First-principles data

1. near-interface Al_In after H addition in a stack of amorphous Al2O3 on (001)-oriented bixbyite In2O3, 1.1 Å from interface 1, on the bixbyite In2O3 side: HISS (remark: one site in one model; shallow levels aren't counted) lowest-energy charge state throughout the gap of In2O3 (bixbyite) 1 e
2. gas-phase reaction MoOF4 + SiH3NHSiH3 → MoO(N(SiH3)2)F3 + HF, second reactant: a molecular model of an imide bridge; surface modeled: silicon nitride: ωB97M-V//ωB97X-D3(BJ) (remark: not checked against measurements) H(products) − H(reactants) at 298 K 33.2 kJ/mol, Gibbs free energy change for the reaction at 100 °C and 1 bar 44.8 kJ/mol, Gibbs free energy change for the reaction at 200 °C and 1 bar 48.1 kJ/mol, Gibbs free energy change for the reaction at 300 °C and 1 bar 51.3 kJ/mol, Gibbs free energy change for the reaction at 400 °C and 1 bar 54.4 kJ/mol
3. 5-layer stack of MoS2 in AbA CaC AbA BcB CbC stacking, stacking listed bottom to top, anions in uppercase: r2SCAN+rVV10 (remark: not checked against measurements) per-interface interlayer cohesive energy 22.19 meV Å⁻², electrostatic potential step Δφ across the slab (vacuum above minus below) -57.7 mV, 2D polarization P_z (+z upward, normal to the layers) -0.511 pC/m
4. m-HfO2, interstitial Cu atom: HSE06 minimum Cu–O interatomic distance in charge state +3 1.81 Å, minimum Cu–O interatomic distance in charge state +2 1.91 Å, minimum Cu–O interatomic distance in charge state +1 1.90 Å, minimum Cu–O interatomic distance in charge state -1 1.95 Å